{"formula": "Zn2YSi2", "sg": "P4/mmm", "xc": "SCAN", "mean density of states in a window of roughly ±0.4 eV centred on E_F [states/eV per atom]": 0.299}
{"formula": "In7N3Sb4", "sg": "R3", "case": "under an applied pressure of 6 GPa", "xc": "r2SCAN-L", "mean density of states in a window of roughly ±0.4 eV centred on E_F [states/eV per atom]": 0.195}
{"formula": "VCu3Zn2", "sg": "P4/mmm", "xc": "AM05", "mean density of states in a window of roughly ±0.4 eV centred on E_F [states/eV per atom]": 0.536}
{"formula": "Mn4Ru2Al3Ga3", "sg": "I4/mmm", "xc": "DFT-HSE06", "remark": "doubtful: it relaxed to a cell whose proportions differ from the given one's by over 8%", "mean density of states in a window of roughly ±0.4 eV centred on E_F [states/eV per atom]": 0.289, "spin polarization near E_F [%]": -44.81, "maximum local spin moment [μB]": 4.029}